Calculated properties

Crystal & Symmetry & Theory & Result \\
\hline
CuNpF6 & P-1, No. 2 & r²SCAN & effective hole mass along a direction tilted 7° from the normal to the b–c plane 2.9 m_0; valence-band hole effective mass at an angle of 19° to c 14 m_0; hole effective mass m$_{h}$* at 18° from [010] 19 m_0 \\
rhombohedral zinc titanium oxide Zn$_{2}$Ti$_{3}$O$_{8}$ & R-3m & r²SCAN & effective mass of holes in the a–b plane 1.8 m_0; hole effective mass along c 3.3 m_0 \\
RbCN3O6 & P21/c & r²SCAN & hole effective mass along c 22 m_0; hole effective mass along the b axis 32 m_0 \\
monoclinic Fe3 O12 Te4 & P2$_{1}$/c & r2SCAN+U & hole effective mass along the b axis 2.0 m_0 \\